First-principles data

Q: What does r2SCAN+rVV10 give for Al_2 on the (101) surface of α-cristobalite SiO2 bearing 4.9 F atoms per nm² (lowest form found, unreacted with the surface) (remark: this method missed its lab check; rests on an intact structure that is metastable against reacting with the surface)?
A: The E_b/n relative to isolated adatoms (positive = attractive) is 0.73 eV, the single-atom removal energy, referenced to an isolated adatom on the surface is 1.45 eV, the formation energy per metal atom (reference: bulk metal) is 2.77 eV and the E_b/n relative to isolated gas-phase atoms (positive = bound) is 0.97 eV.

Q: What does r2SCAN ΔSCF give for an In atom (neighbours O at 2.05, 2.13, 2.26, 2.28 and 2.40 Å; H at 1.83 Å; nearest metal Ga at 3.05 Å; 1.83 Å from the defect) at an O vacancy holding one H (charge +1; as H on metal; the missing O was bonded to 3 In and 1 Zn; nearest metals In at 1.9 Å, In at 2.2 Å, In at 2.3 Å, Ga at 3.5 Å and Zn at 3.5 Å) in amorphous In-Ga-Zn oxide (In:Ga:Zn = 2:1:1) (remark: not checked against measurements; a learned potential made the glass; includes a lasting rearrangement of the glass; without the cell's charged background, about 0.2 eV higher per unit of positive charge)?
A: The In 3d core-level shift (CLS) from the mean In binding energy in the pristine film is 0.19 eV.

Q: What does RPBE//r2SCAN+rVV10 give for the reaction SiHCl3(g) + H* → SiHCl2* + HCl(g) (exchange with a surface group; the two bonds swap partners) at a surface Si atom on Si(001)-(2×1):H (2.36 nm² cell) (remark: not checked against measurements)?
A: The E_a (relative to the adsorbed state) is 2.38 eV, the saddle-point energy relative to the separated reactants is 2.62 eV, the E_b,rev referenced to the adsorbed products is 1.33 eV and the overall activation energy, largest rise from any state to a later one, with desorption included is 2.62 eV.

Q: What does HSE06 on r2SCAN geometries give for an In atom (bonded to 6 O at 2.09 to 2.52 Å) in amorphous InGaZnO4 (cooled at 3 K/ps) (defect-free, quenched sample 4) (remark: such values missed their lab check, which had only other elements; a learned potential made the glass)?
A: The C_Q (e²qQ/h) of ¹¹⁵In is -271 MHz.

Q: What does detailed balance with unit sticking on r2SCAN+rVV10//rev-vdW-DF2 give for O2 adsorbed on Ir(111) (remark: the same calculation in rev-vdW-DF2 missed its lab check on binding energies)?
A: The log10 k_des (s⁻¹) at 200 °C is 0.8, the log10 k_des (s⁻¹) at 300 °C is 3.6 and the log10 k_des (s⁻¹) at 400 °C is 5.5.

Q: What does PBEsol ΔSCF on r2SCAN+rVV10 geometries give for a Hf atom (in C9H17HfN2O3; bonded to 2 N and 3 C, and to 2 O of the surface) of the adsorbed product of the step O-Hf(C5H5)(NMe2)2* + O3 → O-Hf(NMe2)2(C5H5O3)* (earlier: HfCp(NMe2)3 binds at O-H and loses NMe2 as HNMe2) on monoclinic HfO2(-111) hydroxylated to 2.3 bridged and 2.3 terminal OH groups/nm² (coverage 0.76 per nm²) (remark: its lab check passed, but had no case like this; its calibration, in a metal, may not carry over; the product may have lower forms; less sure for a transition metal in a compound)?
A: The Hf 4f7/2 XPS peak position on a binding-energy scale zeroed at the adsorbate-free surface's vacuum level and calibrated with one measured line is 20.45 eV.

Q: What does HSE06 on r2SCAN+rVV10 geometries give for the (11-20)-plane 180° domain wall of wz-LiI (the armchair inversion boundary, at +3% biaxial strain across the polar axis) (remark: not checked against measurements)?
A: The domain wall formation energy (DWE) is 17.4 mJ/m² and the domain-wall migration barrier per unit area is 20.8 mJ/m².

Task: estimate the CCSD(T)//ωB97X-D3(BJ) result for the removal of one oxygen atom from an isolated SbOCl molecule to leave SbCl (remark: not checked against measurements).
Answer: bond strength (BDE, 0 K) 4.55 eV

Task: estimate the r2SCAN result for ScNiSi3 (Cmmm) (r2SCAN structure, axes c < a < b).
Answer: ⟨v_F⟩ 6.89 ×10⁵ m/s

Q: What does rev-vdW-DF2 give for SiCl2I2 adsorbed on Si-terminated TaSi2(10-12)?
A: The change in zero-point vibrational energy (ZPVE) upon adsorption is 0.01 eV, the net charge of the adsorbed species by Bader analysis is -0.07 e, the ΔΦ upon adsorption (1 adsorbate per 1.53 nm²) is -0.36 eV and the highest harmonic wavenumber of the adsorbate is 560 cm^-1.

Task: estimate the rev-vdW-DF2 result for the reaction CH2N* → HCN* + H* on Si-terminated Mo5Si3(110) (remark: the barrier may be too low, as DFT didn't follow the whole path).
Answer: stretched C-H bond length in the TS geometry (bond breaking) 1.90 Å, imaginary frequency of the transition state (magnitude, rigid slab) 491 cm^-1, q_ads(TS), net Bader charge -1.49 e and zero-point vibrational energy correction to the forward reaction barrier -0.17 eV

Q: What does ωB97M-V//r2SCAN+rVV10 give for HNMe2 adsorbed on bare wurtzite ZnO(10-10) (coverage 0.75 per nm², intact)?
A: The adsorption energy, negative when adsorption is favourable is -1.71 eV.